Mg2ZnO3 (space group P-3m1), ε = +1.6% along [1-100], all other strain components zero; r2SCAN; direction-averaged hole mass m_h (harmonic mean): 1.161 m_e; energy relative to the unstrained structure: 2.327 meV/atom; σ (uniaxial, tension positive): 5.177 GPa
ZrSnSe4 (space group P2/m); PBE+D3(BJ); volume: 25 Å³/atom